First-principles data

β-silicon nitride, nearest-neighbor C_N–V_N pair, on the N site with 3 Si neighbours at a mean 1.73 Å and the N site with 3 Si neighbours at a mean 1.74 Å, net spin 0 μB at charge +2 and 1 μB at charge +1, in a metastable form at charge +1 by HSE06 hybrid DFT (remark: one charge is never the lowest (negative U); such values missed their lab check) -> relaxation energy in charge state +2, from the equilibrium geometry of charge state +1 1.66 eV, dimensionless Huang–Rhys coupling constant S for the defect relaxing in charge state +2 from its charge +1 geometry 54, effective mode energy in charge state +2, one-dimensional +2/+1 configuration coordinate 28 meV, relaxation energy in charge state +1, from the equilibrium geometry of charge state +2 2.10 eV, dimensionless Huang–Rhys coupling constant S for the defect relaxing in charge state +1 from its charge +2 geometry 59, effective mode energy in charge state +1, one-dimensional +2/+1 configuration coordinate 33 meV
aluminum nitride (AlN), nearest-neighbor Be_Al–V_N pair, net spin 0 μB at charge +2 and 1 μB at charge +1 by HISS (remark: such values missed their lab check) -> relaxation energy in charge state +2, from the equilibrium geometry of charge state +1 1.38 eV, dimensionless Huang–Rhys coupling constant S for the defect relaxing in charge state +2 from its charge +1 geometry 36, effective mode energy in charge state +2, one-dimensional +2/+1 configuration coordinate 35 meV, relaxation energy in charge state +1, from the equilibrium geometry of charge state +2 1.39 eV, dimensionless Huang–Rhys coupling constant S for the defect relaxing in charge state +1 from its charge +2 geometry 34, effective mode energy in charge state +1, one-dimensional +2/+1 configuration coordinate 37 meV
quartz (silica) (space group No. 154), nearest-neighbor Zr_Si–O_i pair, net spin 1 μB at charge -1 and 0 μB at charge -2, in a metastable form at charge -2 by r2SCAN meta-GGA (remark: such values missed their lab check) -> relaxation energy in charge state -1, from the equilibrium geometry of charge state -2 1.86 eV, relaxation energy in charge state -2, from the equilibrium geometry of charge state -1 2.20 eV
silicon (Si), nearest-neighbor Sb_Si–Te_Si pair, net spin 0 μB at charge +1 and 1 μB at charge 0 by r2SCAN meta-GGA (remark: it has rearranged away from the named sites; depends on the cell's size; such values missed their lab check) -> relaxation energy in charge state +1, from the equilibrium geometry of charge state 0 0.03 eV, dimensionless Huang–Rhys coupling constant S for the defect relaxing in charge state +1 from its charge 0 geometry 1.4, effective mode energy in charge state +1, one-dimensional +1/0 configuration coordinate 20 meV, relaxation energy in charge state 0, from the equilibrium geometry of charge state +1 0.03 eV, dimensionless Huang–Rhys coupling constant S for the defect relaxing in charge state 0 from its charge +1 geometry 1.3, effective mode energy in charge state 0, one-dimensional +1/0 configuration coordinate 19 meV